First-principles data

gallium(III) nitride, S substitutional on N next to a Ga vacancy (S_N–V_Ga), charge -1, C1 but nearly Cs symmetry, local vibrational mode: the 2nd highest of 4, in a phonon gap | r2SCAN meta-GGA (remark: its lab check passed, but had no case like this) | harmonic frequency 388 cm^-1 | harmonic vibrational wavenumber after ³²S → ³⁴S isotopic substitution at the S atom of the defect 383 cm^-1
polar orthorhombic (Pca21) ZrO₂ with Zn on 3.12% of the cation sites and compensating vacancies on 1.56% of the O sites, (111) film, +2% biaxial strain, Zr₃₁ZnO₆₃ SQS cell, homogeneous polarization switching via the tetragonal phase | DFT-LDA (remark: not checked against measurements) | polarization switching barrier 12.4 meV per formula unit | relative energy of the reversed state (initial state = 0, dopants not redistributed) 4.5 meV per formula unit | Psp (half the switching charge along c) 45.7 μC/cm²
palladium (space group Fm3̄m), bound vacancy–fluorine pair, nearest neighbors of F: 12 Pd | r2SCAN meta-GGA (remark: run without spin, though r2SCAN would give the crystal moments) | Bader charge on F -0.68 e | F Bader volume 10.4 Å3
amorphous indium-zinc oxide (2:1 In:Zn), O atom (bonded to 2 In and 2 Zn; 3.10 Å from the defect) at an O vacancy (charge +2; the missing O was bonded to 1 In and 3 Zn; nearest metals Zn at 1.9 Å, Zn at 2.3 Å, Zn at 2.4 Å, In at 2.5 Å and In at 3.3 Å) | r2SCAN meta-GGA (remark: not checked against measurements; a learned potential made the glass; without the cell's charged background, about 0.2 eV higher per unit of positive charge; with the core hole its sign may differ) | initial-state contribution to the O 1s binding energy shift from the average over O atoms in the defect-free film 0.08 eV | initial-state contribution to the O 1s binding energy shift, referenced to the same atom with no defect present 0.12 eV
amorphous In-Ga oxide (In:Ga = 2:1), In atom (neighbours O at 2.06, 2.11, 2.17, 2.18, 2.36 and 2.39 Å; nearest metal Ga at 3.16 Å; 2.43 Å from the defect) at interstitial H (charge +1; as a hydroxyl; nearest metals In at 2.4 Å, In at 2.4 Å, In at 3.0 Å, Ga at 3.1 Å and Ga at 3.1 Å) | HSE06 ΔSCF on r2SCAN geometries (remark: not checked against measurements; a learned potential made the glass; without the cell's charged background, about 0.2 eV higher per unit of positive charge) | XPS chemical shift ΔEb of the In 3d level relative to its mean in the defect-free film -0.22 eV
elementary step SiH₃SiH₂SiH₂* → SiH₂SiH₂* + SiH₃* over (Ni,Si)-terminated NiSi(010) indexed with b < a < c | harmonic transition-state theory on r2SCAN+rVV10//rev-vdW-DF2 (remark: the same calculation in rev-vdW-DF2 missed its lab check on barriers; an adsorbate has partly split) | log10 of the rate constant of the forward reaction in s⁻¹ at 200 °C 7.4 | log10 of the rate constant of the forward reaction in s⁻¹ at 300 °C 8.4 | log10 of the rate constant of the forward reaction in s⁻¹ at 400 °C 9.0
monoclinic zirconium oxide, Ge substitutional on Zr next to an O vacancy (Ge_Zr–V_O), charge +1, spin 1/2, on the O site with 3 Zr at a mean 2.09 Å, about C1 symmetry, nucleus: O with 1 Ge at 1.87 Å and 3 Zr at 2.19 to 2.34 Å, 1.87 Å from the atom with the most spin | PBEsol on HSE06 geometries (remark: this charge is never the stable one) | isotropic hyperfine interaction with the oxygen-17 nucleus -12.4 MHz | uniaxial hyperfine constant b of the oxygen-17 nucleus (A∥ = a + 2b) -4.12 MHz | ¹⁷O nuclear quadrupole coupling e²Qq/h -3.85 MHz | Voronoi atomic spin population ρ 0.026 electrons
alpha-quartz SiO2 (space group P3221), Tc on Si's site, net spin 4 μB at charge -1 and 3 μB at charge -2 | HSE06 hybrid DFT | (1−/2−) defect level above the top of the valence band 7.16 eV | (1−/2−) defect level below the bottom of the conduction band 0.66 eV
clean monoclinic HfO₂(1̄11) surface, Br atom (bonded to O of the surface) of reacted Br2 (split into Br (on Hf) and Br (on O)), at a coverage of 0.76/nm² | r2SCAN on r2SCAN+rVV10 geometries (remark: other products may be lower; less sure, as electrons probably drifted into a level that the hole pulls down) | atoms-in-molecules (AIM) charge on Br with the core vacancy present and its charge counted 0.70 e | adsorbate Bader electron gain in the core-hole state (overstates charge transfer) 0.57
Ni3Si (space group Pm-3m), Al migration by the vacancy mechanism, on Ni's site, paired with a vacancy of Ni | RPBE on r2SCAN geometries (remark: not checked against measurements) | Eb(solute–vacancy), with Eb > 0 for attraction 0.09 eV
P (space group Cmce), black-phosphorus-type structure, axes a < c < b, in tension along [001], other stresses relaxed | optB88-vdW (remark: the same calculation in r2SCAN+rVV10 missed its lab check) | ideal tensile strength (first maximum of the true stress) 7.24 GPa
α-aluminium oxide (space group R3̄c), La substitutional on Al next to a Mg substitutional on Al (La_Al–Mg_Al), most favourable atomic arrangement for each defect charge | r2SCAN meta-GGA (remark: the supercell may bias an open shell's anisotropy; not checked against measurements) | algebraically smallest eigenvalue of Pij, the elastic dipole tensor, in the 0 charge state (positive if the crystal expands) 24.2 eV | P2 (q = 0), elastic dipole tensor eigenvalue with P1 ≤ P2 ≤ P3 (positive for expansion) 36.8 eV | largest principal value of the elastic dipole tensor in charge state 0 (positive for lattice expansion) 41.7 eV
aluminum nitride, O substitutional on N next to a Si substitutional on Al (O_N–Si_Al), charge +1, spin 1/2, about Cs symmetry, nucleus: N with 1 Si at 1.78 Å and 3 Al at 1.92 to 1.95 Å, 1.78 Å from the atom with the most spin, mean of 2 alike | r2SCAN on HSE06 geometries (remark: this charge is never the stable one; in a test radical the isotropic part was over 25% off the all-electron value) | ¹⁴N isotropic hyperfine coupling constant 25.2 MHz | nitrogen-14 anisotropic hyperfine parameter (A∥ − a)/2 2.87 MHz
amorphous In-Ga-Zn oxide (In:Ga:Zn = 1:1:4), O atom (bonded to 1 In and 2 Zn; to 1 In and 3 Zn without the defect; 2.88 Å from the defect) at an O vacancy holding one H (charge -1; as H on metal; the missing O was bonded to 1 In and 3 Zn; nearest metals Zn at 1.7 Å, Zn at 1.9 Å, Zn at 2.0 Å, In at 2.4 Å and Zn at 3.6 Å) | LAK on r2SCAN geometries (remark: such values missed their lab check; a learned potential made the glass; it may ionize in a larger cell; metals trap two of the electrons, and in HSE06 such forms are almost never as stable as charge +1; includes a lasting rearrangement of the glass; the sign means little, as η is near 1) | ¹⁷O QCC (C_Q) 5.08 MHz
iridium (space group Fm3̄m), step running along the [11̄0] direction on the (110) facet, no reconstruction, monolayer-high, from the (7 7 1̄) vicinal surface with 13.4 Å wide terraces | LDA on rescaled PBEsol geometries (remark: rough, as it depends on the slab's thickness; such dipoles came out smaller than the few measured ones) | step dipole moment per repeat unit (positive when it reduces the work function) -0.034 D
amorphous In-Ga-Zn oxide (In:Ga:Zn = 4:1:1), In atom (bonded to 5 O; 3.31 Å from the defect) at an O vacancy with one H 2.6 Å away (charge -1; as H on metal; the missing O was bonded to 3 In and 1 Zn; the metals nearest to the vacant site are Ga at 1.7 Å, In at 1.7 Å, In at 2.5 Å, In at 2.9 Å and Zn at 3.2 Å) | r2SCAN meta-GGA (remark: not checked against measurements; a learned potential made the glass; metals trap two of the electrons, and in HSE06 such forms are almost never as stable as charge +1; without the cell's charged background, about 0.2 eV higher per unit of positive charge; with the core hole its sign may differ) | initial-state contribution to the In 1s binding energy shift from the average over In atoms in the defect-free film -0.39 eV | initial-state contribution to the In 1s binding energy shift, referenced to the same atom with no defect present -0.05 eV